We ran MACE-MPA-0 (machine-learned potential) on MnRh2Al3 in P4/mmm, #123 and found that its lowest optical-branch frequency at the BZ center (negative for an imaginary mode) is 100.4 cm-1.

We ran PBEsol on MoSi5C6 in P3m1, #156 and found that its V/N is 10.7 Å³ per atom.

When Fr2AgBiBr5Cl in I4mm is calculated with GAM (remark: doubtful: it includes the strain energy of another functional's geometry), the formation enthalpy is -1.23 eV per atom.

We ran r²SCAN on B-type Sc2O3 in C2/m, #12 (under uniaxial strain of -1.5% in the [001] direction) and found that its maximum distance from O to its first-shell neighbors is 2.510 Å and its average transverse strain is 0.446 %.

When SnPbSi in P3m1 is calculated with r²SCAN, the density is 6.189 g/cm3, the avg. NN distance r_NN is 2.630 Å, the lattice parameter a is 4.451 Å, the c is 11.07 Å and the mean distance between the lead site and the 4 closest atoms is 2.813 Å.

We ran HSE06 on SnSi3 in R-3m (+1.5% biaxial strain in the (0001) plane) and found that its calculated band-gap energy is 0.74 eV.

When ordered AlP0.6As0.4 in R3m, #160 (-2.4% (0001) biaxial strain) is calculated with PET-OMat-S (machine-learned potential), the V/N is 21.1 Å³ per atom.

When BaCd2N2 in P-3m1, #164 is calculated with GAM, the V/N is 19.5 Å³ per atom.

We ran HISS+SOC on Nb3CuAu2Zn6 in Cmmm (-2.4% uniaxial strain along [010]) and found that its density of electronic states g(E) within roughly 0.4 eV on either side of the Fermi level is 0.302 states/eV per atom and its longitudinal stress in uniaxial tension (+) or compression (−) is -2.140 GPa.

When TiTaMnNi in F-43m, #216 (in the unit cell of TiTaMnIr) is calculated with AM05, the density of electronic states g(E) within roughly 0.2 eV on either side of the Fermi level is 1.139 states/eV per atom, the average Fermi velocity is 2.741 10⁵ m/s and the largest local spin magnetic moment μ_spin is 0.000 μ_B.

When ordered Cd0.4Zn0.6Se in R3m, #160 (in the unit cell of Mg2Zn3Se5) is calculated with PBEsol, the lowest optical-branch frequency at the BZ center (negative for an imaginary mode) is 23.00 cm-1.

When GeTe2 in Fdd2, #43 (-3% (001) biaxial strain) is calculated with PBEsol, the lowest optical-branch frequency at the BZ center (negative for an imaginary mode) is 12.63 cm-1.

When ZrO2 in Pca21, #29 is calculated with PET-OMat-S (machine-learned potential), the directionally averaged lattice thermal conductivity κ_L at 300 K is 6.526 W m-1 K-1 and the κ_l,avg (300 K, no isotope scattering) is 6.573 W m-1 K-1. In experiments on ZrO2 (phase not stated), the thermal conductivity is 2 W/(m K) (273 to 1473 K).

When Ta2VN3 in P-62c, #190 is calculated with r²SCAN-L, the V/N is 10.8 Å³ per atom.

We ran PBEsol on WRu2VC4 in Pmm2, #25 and found that its calculated band-gap energy is 0.00 eV.

We ran LDA on MnFeZn4 in P4/mmm, #123 and found that its density of electronic states g(E) within roughly 0.2 eV on either side of the Fermi level is 0.545 states/eV per atom, its spin polarization near the Fermi level is -0.11 % and its largest local spin magnetic moment μ_spin is 2.203 μ_B.

We ran r²SCAN on YRh2Sn in I4/mmm (+1.5% shear strain between [110] and [001]) (remark: without LO-TO splitting) and found that its maximum zone-center phonon frequency (no LO-TO splitting) is 211 cm-1.

When NbMo2Se2Te4 in P-6m2, #187 is calculated with r²SCAN+rVV10, the calculated band-gap energy is 0.00 eV.

When Mn2C in Pnnm, #58 is calculated with HSE06 (remark: doubtful), the density of electronic states g(E) within roughly 0.2 eV on either side of the Fermi level is 0.231 states/eV per atom, the spin polarization near the Fermi level is -54.98 % and the largest local spin magnetic moment μ_spin is 3.132 μ_B.

We ran r²SCANh on YAlO3 in P21/m, #11 and found that its calculated band-gap energy is 5.75 eV.

When HfPdAgGa in F-43m, #216 is calculated with r²SCAN, the density of electronic states g(E) within roughly 0.2 eV on either side of the Fermi level is 0.338 states/eV per atom and the average Fermi velocity is 5.777 10⁵ m/s.

When HfTiNi2W2 in Imm2, #44 is calculated with HSE06, the bulk modulus B is 202 GPa.

We ran PBEsol on In4HfO8 in C2/m, #12 and found that its V/N is 14.7 Å³ per atom.

When MoMn2Pt in P4/mmm, #123 is calculated with PET-OMat-S (machine-learned potential), the lowest optical-branch frequency at the BZ center (negative for an imaginary mode) is 110.2 cm-1.